Simulation summary

Compound; Case; Method; Remark; Minimum segregation energy over all sites, relative to a substitutional site in bulk RuAl (negative if bound) [eV]
Si-for-Ru substitution at the Σ5 (210)[001] symmetric tilt grain boundary in RuAl of CsCl type; one segregated atom for every 1.19 nm² of boundary; RPBE; not checked against measurements; -2.23